According to r²SCAN, V_O with added N near the a-Al2O3/a-InGaZnO4 interface (distance from interface 1 into the amorphous InGaZnO4: 0.2 Å) (remark: one site in one model; the glass itself may hold the carrier; includes a wider rearrangement of the stack; the same calculation in HSE06 missed its lab check) has a transition level above valence band of amorphous InGaZnO4 (+4/+2) of 0.92 eV, a transition level above valence band of amorphous InGaZnO4 (+2/0) of 1.31 eV and a transition level above valence band of amorphous InGaZnO4 (+2/-1) of 1.33 eV.

At the HSE06 level, an O vacancy near the interface of amorphous SiO2 on amorphous InGaZnO4 (model 2) (3.4 Å into the amorphous InGaZnO4 from interface 2, at a site bonded to 1 Ga + 1 In + 1 Zn) (remark: one site in one model; a metastable level; the glass itself may hold the carrier; this method missed its lab check) shows a transition level above valence band of amorphous InGaZnO4 (+1/0) of 2.06 eV, a transition level below conduction band of amorphous InGaZnO4 (+1/0) of 0.57 eV, a transition level above valence band of amorphous SiO2 (+1/0) of 2.80 eV and a transition level below conduction band of amorphous SiO2 (+1/0) of 4.67 eV.